Computed values

| Compound | Symmetry | Method | Result |
|---|---|---|---|
| ruthenium diselenide (RuSe2) | P2_1/m | r2SCAN+rVV10 shifted to the HSE06 gap | refractive index at long wavelengths 4.46; electronic permittivity 19.9; refractive index at 589 nm 3.95; birefringence at long wavelengths 0.699; birefringence at 589 nm 1.097; onset of direct absorption at 1 per μm 0.70 eV |
| cesium rubidium tantalum telluride Cs2RbTaTe4 | I-42m | r2SCAN+rVV10 | formation energy -0.96 eV per atom |
| nickel rhodium silicide NiRh4Si2 | R-3m | r2SCAN | shear modulus 96.8 GPa; Young's modulus 255 GPa; Poisson ratio 0.32; density 9.37 g/cm³; hydrostatic bulk modulus 230 GPa; universal anisotropy index 0.07 |
| titanium tin oxide TiSn3O8 | Immm | r2SCAN | elastic constant (C11) 447 GPa; elastic constant (C12) 156 GPa; elastic constant (C13) 153 GPa; elastic constant (C22) 439 GPa; elastic constant (C23) 12.8 GPa; elastic constant (C33) 427 GPa |
| LaY(PO4)2 | P-3m1 | r2SCAN | mean Bader charge (La) 2.31 e; mean Bader charge (Y) 2.37 e; mean Bader charge (P) 3.89 e; mean Bader charge (O) -1.56 e |
| tin molybdenum fluoride Sn3MoF9 | Cc | HSE06 | calculated band gap 3.17 eV |
| intermetallic Ba2Pt5Au5 | Pmmm | r2SCAN | width of hyperbolic range 0.00 eV; mean interband ε2 from 800 to 2500 nm 21 |
| D03 TbMg3 | - | r2SCAN | colour CIELAB (L*) 81; colour CIELAB (a*) -7; colour CIELAB (b*) 7; colour CIELAB (C*) 10 |